Computed values

1. Pd2Si (palladium silicide) (space group P-62m), Zn impurity, chemical potentials bounded by the elemental phases or spontaneous vacancy formation, competing compounds not considered: DFT-r2SCAN (remark: this method missed its lab check) Q (V_Pd mechanism, equilibrium, Pd-rich, from the most stable site) 5.02 eV, activation energy for Pd-vacancy-mediated diffusion at equilibrium under Si-rich conditions, referenced to the most stable site 1.54 eV